| compound | case | theory | Hirshfeld partial charge on titanium [e] | least positive Hirshfeld charge on one diethylamido ligand [e] | most positive Hirshfeld charge on one diethylamido ligand [e] |
|---|---|---|---|---|---|
| gaseous Ti(NEt2)4 | name: tetrakis(diethylamido)titanium | ωB97X-D3(BJ) | 0.48 | -0.13 | -0.11 |